Simulation summary

PET-MAD-S 1.6 (machine-learned potential) predicts that SnSi3Ge4 (space group P-43m) has a formation energy from the elements of 0.06 eV per atom.
PBE gives CdMgZnO3 (space group Cm) (remark: doubtful) a hole eff. mass (directional harmonic avg.) of 0.660 m0.
PBE0@PBE predicts that a (100)-oriented surface of Li2CN2 (space group I4/mmm) (5.6 Å thick film) has a theoretical lowest direct bandgap of 5.173 eV.
PBE predicts that a (010)-oriented surface of beta-Ga2Se3 (5.8 Å thick film) has a valence band maximum below the vacuum level of 5.42 eV.